PbBi2Se4 (R-3m); r2SCAN+rVV10; shear modulus: 22.3 GPa; tensile modulus: 55.7 GPa
Cu4MnTe4 (I-42m), (112)-oriented surface; r²SCAN; ΔE_H2O* (r2SCAN): -0.15 eV; ΔE_NH3* (r2SCAN): -0.38 eV; ΔEad(H2O) − ΔEad(NH3) from DFT with r²SCAN: 0.227 eV